hybrid DFT (HSE06) run on O6Sc2SrTi (R32) finished: calculated Eg = 3.48 eV
DFT-PBEsol run on HfMoS2Te2 (P3m1), (0001) plane strained biaxially by +1.6%, remaining dimensions unchanged finished: calculated Eg = 0.00 eV